Calculated properties

At the MS0 level, CaCdZnS3 in Cm shows a V/N of 25 A^3/atom.
At the DFT-PBEsol level, In4S2Te3Se in P1 shows a V/N of 31 A^3/atom.
According to vdW-DF3-opt2, BaSr2ZnSi2O8 in P-3m1 has a softest optical mode frequency at q = 0 (negative if unstable) of -48.08 cm-1.
At the G0W0+BSE level, SrH2PbO2BrCl in Cm shows a lowest direct exciton binding energy of 0.553 eV, an energy of the first bright exciton of 4.328 eV and a refractive index n at 589 nm with electron-hole interaction of 2.077.